| compound | case | theory | remark | result |
|---|---|---|---|---|
| (0001) surface of β-Si$_3$N$_4$ bearing 6.0 NH$_2$ and 6.0 NH per nm² | one impact of a neutral 25 eV Ar atom, incident along the normal, on a line that passes 1.55 Å from H 0.1 Å above the top and 0.40 Å from H 0.8 Å below the top, slab at 0 K | r2SCAN molecular dynamics | one trajectory, not a mean | greatest depth of the Ar (below the host's highest atom, negative above it) 1.19 Å; closest approach of the projectile to any H atom 1.64 Å; closest approach of the projectile to any N atom 1.75 Å; closest approach of the projectile to any Si atom 2.42 Å; greatest recoil energy of any of the slab's Si atoms 1.23 eV; greatest recoil energy of any of the slab's N atoms 7.56 eV |
| p(2×2) buckled-dimer model of the bare Si$_{0.5}$Ge$_{0.5}$(100) surface | one impact of a neutral 35 eV Ar atom, normal incidence, impact parameter 0.80 Å to a topmost Ge and 1.81 Å to a second Ge 1.5 Å below the top, T = 0 K | r2SCAN molecular dynamics | one trajectory, not a mean | greatest depth of the Ar (below the host's highest atom, negative above it) 0.23 Å; closest approach of the projectile to any Ge atom 1.49 Å; closest approach of the projectile to any Si atom 1.70 Å; greatest recoil energy of any of the slab's Si atoms 6.81 eV; greatest recoil energy of any of the slab's Ge atoms 16.76 eV |
| Si(100)-(2×1), with one Br on each dimer atom | one impact of a neutral 75 eV Ar atom, incident along the normal, aimed at a point 0.1 Å from the highest atom, which is Br, on a line that passes 0.10 Å from Br 2.1 Å above the top and 0.70 Å from Si at the top, slab at 0 K | r2SCAN molecular dynamics | the slab is thin for this impact; one trajectory, not a mean | greatest depth of the Ar (below the host's highest atom, negative above it) -3.17 Å |
| HfO$_2$($\bar{1}$11) (monoclinic, clean surface) | one impact of a neutral 25 eV Ar atom, incidence angle 75° to the normal, impact parameters 1.67 Å (Hf, 0.9 Å below the top) and 1.94 Å (O, 0.4 Å below the top), 0 K | r2SCAN molecular dynamics | one trajectory, not a mean | greatest depth of the Ar (below the host's highest atom, negative above it) -1.05 Å; closest approach of the projectile to any Hf atom 2.10 Å; closest approach of the projectile to any O atom 2.19 Å |
| (101) α-cristobalite SiO$_2$ with an OCH$_3$ density of 4.9 nm⁻² | one impact of a neutral 50 eV Ar atom, incident along the normal, on a line that passes 2.00 Å from H 1.9 Å above the top and 1.51 Å from H 0.6 Å above the top, slab at 0 K | r2SCAN molecular dynamics | the slab is thin for this impact; one trajectory, not a mean | greatest depth of the Ar (below the host's highest atom, negative above it) 5.29 Å |